At the DFT-PBEsol level, CaPbCdO$_2$Cl$_2$ (Cm, #8) shows a Debye temperature from elastic wave velocities of 215.6 K. At the DFT-PBEsol level, BeIn$_2$SiN$_4$ (I$\bar{4}$2m, #121) shows a Debye temperature from elastic wave velocities of 561.8 K. At the DFT-PBEsol level, ZnVO$_3$ (Cmcm, #63) shows a Debye temperature from elastic wave velocities of 373.5 K. According to DFT-HSE06, BaGa2O4 (I41/a) has a Debye temperature from elastic wave velocities of 291.1 K. According to PET-MAD-S 1.6+D3(BJ) (machine-learned potential), Ga4P2AsSb (Pmm2) has a Debye temperature from elastic wave velocities of 339.1 K. According to DFT-PBEsol, CaIrCuZn (R3m, #160) has a Debye temperature from elastic wave velocities of 250.7 K. At the DFT-PBEsol level, MgAg2Cu (I4/mmm) shows a Debye temperature from elastic wave velocities of 270.9 K. According to DFT-HSE06, Ti$_2$AlSn (I$\bar{4}$m2, #119) has a Debye temperature from elastic wave velocities of 465.8 K.